Computed values

Task: estimate the r2SCAN meta-GGA result for the Ru₃CuAl₆ (010) surface in Amm2 (d_slab = 4.3 Å).
Answer: mean nearest-neighbor separation 2.506 angstrom, slab thickness between the outermost nuclei 2.503 angstrom and shortest interatomic distance 2.465 angstrom

Q: What does r2SCAN meta-GGA give for the (11-20) surface of Zr2TiVC4 in R3m (4.7 Å film)?
A: The mean nearest-neighbor separation is 2.109 angstrom, the slab thickness between the outermost nuclei is 3.250 angstrom and the shortest interatomic distance is 1.947 angstrom.

Q: What does r2SCAN meta-GGA give for the Ni₇Al (100) surface in I4/mmm (d_slab = 7.0 Å)?
A: The mean nearest-neighbor separation is 2.415 angstrom, the slab thickness between the outermost nuclei is 5.318 angstrom and the shortest interatomic distance is 2.388 angstrom.

Task: estimate the DFT (PBEsol) result for a (110)-cut slab of zirconium dioxide (around 7 angstroms thick, outermost zirconium swapped out for hafnium).
Answer: mean nearest-neighbor separation 1.982 angstrom, out-of-plane distance between the outermost atoms 5.859 angstrom and nearest-neighbour separation between a substitutional atom and the host film 1.913 angstrom

Task: estimate the DFT (PBEsol) result for a (100) film of NbIr2Cu (about 8 Å thick ({110} on the underlying tetragonal axes), with Zn for the outermost Cu).
Answer: mean nearest-neighbor separation 2.641 angstrom, out-of-plane distance between the outermost atoms 6.454 angstrom and nearest-neighbour separation between a substitutional atom and the host film 2.703 angstrom

Task: estimate the DFT (PBEsol) result for a (100) film of InBiS2 (about 12 Å thick (on the ordered crystal's own axes), with O for the outermost S).
Answer: mean nearest-neighbor separation 2.435 angstrom, out-of-plane distance between the outermost atoms 9.495 angstrom and nearest-neighbour separation between a substitutional atom and the host film 2.162 angstrom

Task: estimate the r2SCAN meta-GGA result for the MgPt₂Al (110) surface in P4/mmm (d_slab = 4.1 Å).
Answer: mean nearest-neighbor separation 2.635 angstrom, slab thickness between the outermost nuclei 2.350 angstrom and shortest interatomic distance 2.554 angstrom

Task: estimate the r2SCAN meta-GGA result for the Pd₆SnTe₂ (100) surface in I4mm (d_slab = 6.0 Å).
Answer: mean nearest-neighbor separation 2.657 angstrom, slab thickness between the outermost nuclei 4.719 angstrom and shortest interatomic distance 2.572 angstrom

Task: estimate the r2SCAN meta-GGA result for the NiAl₅ (101̄0) surface in P3̄m1 (d_slab = 9.8 Å).
Answer: mean nearest-neighbor separation 2.561 angstrom, slab thickness between the outermost nuclei 9.410 angstrom and shortest interatomic distance 2.349 angstrom

Task: estimate the r2SCAN meta-GGA result for the LaY₄Al₂ (101̄1) surface in R3̄m (d_slab = 4.5 Å).
Answer: mean nearest-neighbor separation 3.010 angstrom, slab thickness between the outermost nuclei 3.866 angstrom and shortest interatomic distance 2.939 angstrom

Q: What does r2SCAN meta-GGA give for the Zr₂AuC (100) surface in Cmcm (d_slab = 4.9 Å)?
A: The mean nearest-neighbor separation is 2.369 angstrom, the slab thickness between the outermost nuclei is 3.368 angstrom and the shortest interatomic distance is 2.151 angstrom.

Task: estimate the r2SCAN meta-GGA result for the (101) surface of Ti5Rh4Pd in P4/mmm (11.5 Å film).
Answer: mean nearest-neighbor separation 2.562 angstrom, slab thickness between the outermost nuclei 10.38 angstrom and shortest interatomic distance 2.465 angstrom